crystal; space group; theory; remark; result
TaTiSi; Fddd; DFT-r2SCAN; -; bulk modulus B0 190 GPa
In (001) on a PtS₂ (0001) substrate; -; r²SCAN+rVV10; this method failed a lab check: work of separation; work of separation per unit area 0.523 J m-2
HoHg (100) on AlInP₂ (001) [zincblende (100)]; -; r²SCAN+rVV10 with HSE06 band edges; "this method failed a lab check: a barrier's change between two metals on one substrate; 4f levels left out"; "electron Schottky barrier 0.714 eV; hole Schottky barrier 1.47 eV"
Si (100) deposited on YScO₃ (001), lattice match 2; -; r²SCAN+rVV10 with HSE06 band edges; -; "barrier height for holes going from Si to YScO₃ 3.57 eV; barrier height for electrons going from YScO₃ to Si -1.61 eV"
Fm-3m LaSe(100) on Fm-3m HoTe(100); -; r²SCAN+rVV10; -; "work of separation per unit area 1.17 J m-2; minimum distance across the interface d_min 2.81 Å; contact potential difference -0.982 eV"
P2/c YTaO4(11-1) on Pn-3m SiC2N4(100); -; r²SCAN+rVV10; -; "minimum distance across the interface d_min 1.63 Å; interfacial dipole energy -1.39 eV"
ZnTe (110) deposited on SrTa₂O₆ (001); -; r²SCAN+rVV10 with HSE06 band edges; -; "barrier height for holes going from ZnTe to SrTa₂O₆ 3.07 eV; barrier height for electrons going from SrTa₂O₆ to ZnTe 0.302 eV"
Na (100) on a FeAl₃Si₂ (001) substrate; -; r²SCAN+rVV10; -; "work of separation per unit area 1.63 J m-2; minimum distance across the interface d_min 3.05 Å; contact potential difference -2.01 eV"
Ni(001) on MgWO4(010) (wolframite structure); -; r²SCAN+rVV10; -; interface spacing 1.92 Å
tetragonal HfO₂ (100) on an YN (100) substrate, lattice match 2; -; r²SCAN+rVV10; -; "work of separation per unit area 2.28 J m-2; minimum distance across the interface d_min 2.28 Å; interfacial dipole energy 0.897 eV"
AgAlTe₂ (101) deposited on CsHgF₃ (110); -; r²SCAN+rVV10 with HSE06 band edges; -; "barrier height for holes going from AgAlTe₂ to CsHgF₃ 2.19 eV; barrier height for electrons going from CsHgF₃ to AgAlTe₂ 1.82 eV"
CaHI (001) deposited on NaTmS₂ (101̄4); -; r²SCAN+rVV10 with HSE06 band edges; 4f levels left out; "barrier height for holes going from CaHI to NaTmS₂ -1.25 eV; barrier height for electrons going from NaTmS₂ to CaHI -0.507 eV"
1L GeSe on a W (110) electrode; -; r²SCAN+rVV10; the sheet didn't stay whole; "unrelaxed work of adhesion 3.87 J m-2; interface distance d 2.17 Å; WF of the contact 5.00 eV; vacuum-level shift ΔE_vac upon sheet adsorption -0.405 eV"
Zr₃Ru deposited on a-HfO₂; -; DFT-r2SCAN; "a learned potential made the glass; this method failed a lab check: effective work function on HfO₂"; gate electrode EWF 3.45 eV
IrPt on amorphous ZrO2; -; r²SCAN with HSE06 band edges; "a learned potential made the glass; doubtful"; hole Schottky barrier 2.87 eV
interface of InₓGa₁₋ₓAs (x = 0.75) with InₓGa₁₋ₓAs (x = 0.5) grown on In₀.₅Al₀.₅As(001); -; HSE06 + spin-orbit coupling; -; "barrier height for electrons going from In₀.₇₅Ga₀.₂₅As to In₀.₅Ga₀.₅As 0.144 eV; barrier height for holes going from In₀.₇₅Ga₀.₂₅As to In₀.₅Ga₀.₅As 0.0742 eV; calculated band gap of In₀.₇₅Ga₀.₂₅As 0.450 eV; calculated band gap of In₀.₅Ga₀.₅As 0.668 eV"
Pm-3m Ni3Si(100) on P4/nmm BiOCl(001); -; r²SCAN+rVV10 with HSE06 band edges; this method failed a lab check: a barrier's change between two metals on one substrate; "electron Schottky barrier -0.322 eV; hole Schottky barrier 3.68 eV"
YTaO₄ (001) deposited on trigonal La₂O₃ (011̄1), lattice match 3; -; r²SCAN+rVV10 with HSE06 band edges; -; "barrier height for holes going from YTaO₄ to La₂O₃ -0.755 eV; barrier height for electrons going from La₂O₃ to YTaO₄ -0.396 eV"
cubic GeTe (100) deposited on PbClF (001); -; r²SCAN+rVV10 with HSE06 band edges; -; "barrier height for holes going from GeTe to PbClF 3.67 eV; barrier height for electrons going from PbClF to GeTe -0.335 eV"
MoSeTe/MoSe₂ van der Waals heterostructure; -; r²SCAN+rVV10 with HSE06 band edges; this method failed a lab check: barrier for holes; barrier height for holes going from MoSe₂ to MoSeTe -0.567 eV
Cr (110)/CaMoO₄ (001) (scheelite structure) interface; -; r²SCAN+rVV10 with HSE06 band edges; -; electron Schottky barrier 0.584 eV
BaSe (100) on a TiO₂ (112) [I4₁/amd] substrate; -; r²SCAN+rVV10; -; "work of separation per unit area 0.420 J m-2; minimum distance across the interface d_min 2.46 Å; interfacial dipole energy -1.26 eV"
NdSe (100) on SrNiF₆ (112̄0); -; r²SCAN+rVV10 with HSE06 band edges; "this method failed a lab check: a barrier's change between two metals on one substrate; 4f levels left out"; "electron Schottky barrier 0.491 eV; hole Schottky barrier 3.34 eV"
Ba₃SiO₅ (112) on a cubic LaAlO₃ (110) substrate; -; r²SCAN+rVV10; -; "work of separation per unit area 0.838 J m-2; minimum distance across the interface d_min 2.39 Å; interfacial dipole energy -2.44 eV"